DFT results

We ran hybrid DFT (HSE06) on the (100) surface of InAlN2 (Pmc21) (ending in AlN over InN, from the bulk band edges) and found that its electron affinity is 4.10 eV.
When a KVP2S7(001) slab (#5) (terminated by half a plane of K, with S beneath, from the bulk band edges) is calculated with hybrid DFT (HSE06), the electron affinity is 3.20 eV.
We ran hybrid DFT (HSE06) on a Ba2P7Cl(010) slab (#11) (terminated by half a plane of P, with P, Ba2P3Cl, P, 2 P and P beneath, from the bulk band edges) and found that its electron affinity is 3.04 eV.
When the (010) facet of Sr3O2(AsO4) (#36) (terminated by 2 O, with O, As and 2 Sr beneath, from the bulk band edges) is calculated with DFT (r2SCAN), the electron affinity is 4.48 eV.